Simulation summary

Fr2InBr5 in P4/mmm by r2SCAN+rVV10 => volume 40.7 Å³/atom
orthorhombic Cs2AgF6 in No. 36 by r2SCAN+rVV10 => density 4.78 g/cm³, energy above competing phases -60 meV/atom, cohesive energy 3.19 eV/atom
orthorhombic GeNBr in No. 29 by r2SCAN+rVV10 => computed band gap 3.12 eV
trigonal WSe3Br6 in No. 147 by r2SCAN+rVV10 => density 4.68 g/cm³, energy above competing phases 46 meV/atom, cohesive energy 2.87 eV/atom
BiZnO2Cl in P4mm by r2SCAN+rVV10 => density 6.43 g/cm³, energy above competing phases 47 meV/atom, cohesive energy 3.74 eV/atom
monoclinic CaLuRh2In2 in No. 11 by r²SCAN => net moment 0.00 μB/atom
trigonal ordered KW1.5Mo1.5Se3 in No. 150 by r²SCAN => net moment 0.00 μB/atom
tetragonal Be11SiB2C4 in No. 115 by HSE06 => computed least direct gap 1.13 eV